Calculated properties

[SG4] RbKCu4Cl4I2 (space group Pm) (remark: doubtful): hole mass (harmonic mean over directions) = 2.721 m_e